[one-shot HSE06 on r2SCAN+rVV10 orbitals and geometries] unsupported (100) nanosheet comprising 6 cationic layers of antipolar Pbca-Hf0.5Zr0.5O2, Miller indices for a 10.0 × 5.2 × 5.1 Å cell, alternating Hf and Zr planes, 1 × (3 O → 2 N) per face per 27 Å² cell (remark: not checked against measurements): γ_surf (mean of both faces, relative to the crystal and free NH3 and H2O at 0 K) = 4.6 J m-2, formation energy relative to bulk monoclinic P21/c and gas-phase NH3 and H2O at 0 K = 1326.6 meV per cation, bulk energy of the parent phase with respect to monoclinic P21/c bulk = 54.8 meV per cation
[HSE06 on r2SCAN+rVV10 geometries] unsupported (100) nanosheet comprising 2 cationic layers of antipolar Pbca-ZrO2, pristine surface, indexed using lattice parameters 10.1, 5.3 and 5.1 Å (remark: not checked against measurements; it may have no barrier to the lower form; only metastable): γ_surf (mean of both faces) = 1.6 J m-2, energy difference E − Em (m: bulk monoclinic P21/c phase) = 1378.2 meV per cation, abs(E_vac(top face) − E_vac(bottom face)) = 0.00 eV